DFT results

1. Hf1 S1 Se1, sheet: HSE03 (remark: doubtful: it includes the strain energy of another functional's geometry) alloy formation energy referenced to the corresponding HfS2 and HfSe2 sheets 2.721 meV atom⁻¹
2. Hf3 S5 Se1, sheet: MACE-MPA-0 (machine-learned potential) (remark: doubtful: the cell and its end members may not have kept one structure) alloy formation energy referenced to the corresponding HfS2 and HfSe2 sheets 0.307 meV atom⁻¹
3. Hf3Se5S, sheet: optB86b-vdW (remark: doubtful: it includes the strain energy of another functional's geometry) alloy formation energy referenced to the corresponding HfS2 and HfSe2 sheets -0.957 meV atom⁻¹